With r²SCAN+rVV10, we obtain for Ca6P3N in R-3, No. 148 a vibrational free energy at 50 K of 39 meV atom⁻¹, a vibrational free energy at 100 K of 37 meV atom⁻¹, a vibrational free energy at 200 K of 22 meV atom⁻¹, a vibrational free energy at 298 K of -2 meV atom⁻¹, a vibrational free energy at 600 K of -119 meV atom⁻¹ and a vibrational free energy at 1000 K of -332 meV atom⁻¹.